rev-vdW-DF2 gives TaNb2N3 (P31m, #157) (using the TaW2N3 cell parameters) a density of states N(E) averaged over approximately E_F ± 0.4 eV of 0.340 states/eV per atom.
DFT-HSE06 gives InFeB2O6 (R-3, #148) (uniaxially strained by +1% along [11-20]) (remark: not the ground state) a lowest Γ-point phonon frequency excluding acoustic modes (imaginary reported as negative) of 180.2 cm^-1.
MS2 predicts that Co2Zn2Si (P-3m1, #164) has a density of states N(E) averaged over approximately E_F ± 0.2 eV of 0.560 states/eV per atom.
DFT-HSE06 predicts that AgPN2 (I-42d, #122) has a calculated E_g^dir of 4.196 eV.